Calculated properties

Compound & Theory & Energy from the start [eV] \\
\hline
Si: silicon with 3 Si added, in charge state +2, structure d71937 & PBEsol & -0.53 \\
HfO2: monoclinic HfO2 with 2 C and 1 N added, and 1 O removed, in charge state +1, structure 4e1270 & r2SCAN & -2.13 \\